inward diffusion of Cl at the Si/Ti-terminated Ti5Si3(0001) surface, 2.1 Cl atoms/nm², from its most stable site on the surface to that up to 2.15 Å deep
functional: RPBE + harmonic transition-state theory on rescaled rev-vdW-DF2 geometries and vibrations
remark: not checked against measurements
log10 of the rate coefficient in 1/s at 200 °C: -30.4
log10 of the rate coefficient in 1/s at 300 °C: -22.9
log10 of the rate coefficient in 1/s at 400 °C: -17.7

near-surface diffusion of atomic O into the Ru(10-11) slab, weakest-bound atom of a 15.1 atoms/nm² O adlayer (10 per supercell), from its preferred adsorption site to its preferred subsurface site in the top 2.15 Å, others still adsorbed
functional: rev-vdW-DF2 + harmonic transition-state theory
remark: not checked against measurements; a lower route may have been missed; the highest saddle may be that of a move along the surface
log10 of the rate coefficient in 1/s at 200 °C: -12.5
log10 of the rate coefficient in 1/s at 300 °C: -8.1
log10 of the rate coefficient in 1/s at 400 °C: -5.0